First-principles data

r2SCAN+rVV10 run on adsorbate-free Si(001)-(2x1), gain peak (mostly the symmetric B-H stretch of BH2 bonded to Si and Sn) in the infrared difference spectrum (after less before, reacting groups only, field normal to the surface, 20 cm-1 line width) of the step BH3(g) → BH2* + H* (at the two atoms of one dimer (bare Si and bare Sn)), 2.4 nm² surface cell (remark: not checked against measurements; the product may have lower forms) finished: per-cell gain in infrared absorption intensity, given as that of one equally tall line = 18 km/mol